DFT results

1. hydroxylated monoclinic HfO2(001), with 7.6 bridging OH per nm², then modified (OH replaced by Cl: 5.7 per nm²), recoil ejection of HfCl from the surface, collective outward surface-normal recoil of 13.77 eV on HfCl with its co-shared ligands, 4 Hf-O, 1 Hf-Cl and 1 Cl-Hf substrate bonds, Hf 2.52 Å below the highest atom, 1.06 nm² cell, 0 K, one trajectory, ejecta = kicked atoms and ligands that came along, less those that separated: r2SCAN molecular dynamics (remark: may be off, as the trajectory didn't conserve energy well) greatest force pulling the departing fragment back 6.37 eV/Å, rise of the departing fragment at the peak restoring force 0.79 angstrom